We ran DFT (r2SCAN) on monoclinic Y₂ScTe₄ in #12 and found that its crystal density is 5.51 g/cm³, its energy relative to competing phases is 18 meV per atom, its atomisation energy per atom is 4.64 eV/atom and its DOS at the Fermi level is 0.36 per eV per atom.
When cadmium tin diphosphide chalcopyrite is calculated with DFT (r2SCAN), the crystal density is 4.77 g/cm³, the energy relative to competing phases is -27 meV per atom and the atomisation energy per atom is 2.95 eV/atom. When it is measured, the density is 4.853 g/cm³ (chalcopyrite, X-ray).
When a (112̄0)-oriented hexagonal Ca(OH)I surface in #186 is calculated with r2SCAN+rVV10, the surface energy per unit area is 0.4 J m-2.
We ran r2SCAN+U, with HSE06's ε∞ on monoclinic NbVO₄ in #14 and found that its static k value is 54.
When a (131)-oriented orthorhombic FePd₅ surface in #65 is calculated with DFT (r2SCAN), the vacuum work function is 5.0 eV.
When tetragonal Zr₃BiTe in #129 is calculated with r2SCAN+rVV10, the net magnetization is 0.0 μB/atom.
When tetragonal Sr₂BeSi₂O₇ in #113 is calculated with DFT (r2SCAN), the shear modulus G is 63 GPa and the E-modulus is 160 GPa.
We ran DFT (r2SCAN) on a (116)-oriented tetragonal SmNi₂Ge₂ surface in #139 (spin-restricted) and found that its surface energy per unit area is 1.4 J m-2.
We ran DFT (r2SCAN) on ScFeCo2 in Fm-3m and found that its crystal density is 6.84 g/cm³, its energy relative to competing phases is 72 meV per atom, its atomisation energy per atom is 4.73 eV/atom and its DOS at the Fermi level is 0.26 per eV per atom.
We ran the Boltzmann equation for a metal (on r2SCAN's electron-phonon coupling, with PBEsol's spin-orbit correction) on Ta2Mo2C3 in C2/m and found that its conduction-electron mean free path at 300 K calculated with r2SCAN plus any correction for spin-orbit interaction is 3.2 nm, its intrinsic (phonon-limited) resistivity ρe-ph at T = 300 K (r²SCAN plus SOC correction, if any) is 49.61 μΩ cm, its ρ(300 K) for 8 nm × 8 nm wire (r2SCAN, SOC-corrected where applicable) is 59.5 μΩ cm, its Drude relaxation time at 300 K (r2SCAN, with any spin-orbit correction) is 6.4 fs, its resistivity anisotropy ρ_max/ρ_min is 1.35 and its phonon-limited electrical resistivity at 300 K in the lowest-resistivity direction is 44.34 μΩ cm.
When hexagonal diyttrium dioxide sulfide is calculated with DFT (r2SCAN), the crystal density is 4.89 g/cm³, the energy relative to competing phases is -105 meV per atom and the atomisation energy per atom is 6.89 eV/atom. As measured, Y2O2S (P-3m1) has a density of 4.9 g/cm³ (Tb-activated phosphor).
When a (001)-oriented orthorhombic Rb₅O₂F surface in #63 is calculated with DFT (r2SCAN), the surface energy per unit area is 0.2 J m-2.